Simulation summary

[r2SCAN+rVV10] AsK3La2S2 [No. 166]: theoretical energy gap = 0.00 eV